Computed values

With HSE06 on r²SCAN geometries, we obtain for an extra Ir atom in densified amorphous SiO₂ (charge 0, mean over cells) (remark: not checked against measurements; the glass is a bond-switching model) a barrier to migrate 10 Å from its lowest site of 2.00 eV.
With r²SCAN+rVV10, we obtain for the reaction C(CH3)3* → H* + CH2C(CH3)2(g) (β-hydride elimination; the group's β H atom goes to the In atom that bore the alkyl) at two bonded surface atoms (In-C(CH3)3 and bare P) on otherwise clean 2×2-reconstructed InP(111)A (1.80 nm² cell) (remark: the saddle covers only part of the step) a H-In distance at the transition state (a bond that the reaction forms) of 1.84 Å, a C-H distance at the transition state (a bond that the reaction breaks) of 1.83 Å, a In-C distance at the transition state (a bond that the reaction breaks, shorter of two) of 3.65 Å, a In-C distance at the transition state (a bond that the reaction breaks, longer of two) of 4.13 Å and a lower bound on the transition state's imaginary frequency of 724 cm-1.
Calculations on a free-standing ZrO₂ slab (parent phase: antipolar orthorhombic Pbca, orientation: (201), cation layers: 8) (indexed on a 10.1 × 5.3 × 5.1 Å cell, with 6 H2O taken up on each face per 75 Å² cell) with one-shot HSE06 on r²SCAN+rVV10 orbitals and geometries (remark: this method missed its lab check; some molecules are loosely bound and turn easily; sensitive to the arrangement of H; the k-mesh can miss a band edge) yield an ionisation energy (from the bulk band edge, mean of both faces) of 7.87 eV.
With r2SCAN, we obtain for rock salt GaN with Be on 12.5% of the cation sites and Ti on 12.5% of the cation sites (stress-free, one quasi-random Ga36Be6Ti6N48 cell) (remark: the same calculation in r2SCAN+rVV10 missed its lab check) an energy relative to the wurtzite phase of 716.4 meV per formula unit.
With optB86b-vdW, we obtain for a WSi₂N₄ homobilayer, layers parallel, sliding from AbBcBbA BcCaCcB into AbBcBbA CaAbAaC stacking (at -4% biaxial strain, sites lettered from the bottom, anions in capitals) (remark: not checked against measurements; this method probably binds layers somewhat too strongly) an interlayer binding energy of 27.64 meV/Å², a sliding barrier of 8.51 meV per unit cell and a sliding barrier per area of 1.261 meV/Å².
Calculations on Ge_Zn in zinc telluride (ZnTe) (in its lowest form at each charge) with HSE06 (remark: not checked against measurements) yield a relaxation volume (charge 0) of 17.4 Å³, a slope of the formation energy with tensile biaxial strain in the (001) plane (charge 0) of -48 meV/% and a slope of the formation energy with tensile strain under uniaxial stress along [110] (charge 0) of -23 meV/%.
With ωB97X-D3(BJ), we obtain for the oxidative addition IrH(PF₃)₃(g) + SiH₂Cl₂(g) → IrH₂(SiHCl₂)(PF₃)₃(g) a Hirshfeld charge on the Ir in the product of -0.19 e.
With LAK with a full core hole on r²SCAN geometries, we obtain for an O atom (of a hydroxyl; neighbours Zn at 2.12 Å (which has 4 O), Zn at 2.13 Å (4 O), In at 2.21 Å (6 O); H at 0.996 Å; 1.0 Å from the defect) at interstitial H (charge +1; as a hydroxyl; nearest metals Zn at 2.5 Å, In at 2.6 Å, Zn at 2.6 Å, In at 2.8 Å and In at 3.0 Å) in low-density non-crystalline InGaZnO₄ (mass density 4.75 g/cm³) (1 eV broadening, energy scale calibrated to ZnO's measured peak) (remark: not checked against measurements; a learned potential made the glass) a peak cross-section of the O K-edge absorption (1st of 2 peaks) of 1.40 Mb and a peak cross-section of the O K-edge absorption (2nd of 2 peaks) of 0.75 Mb.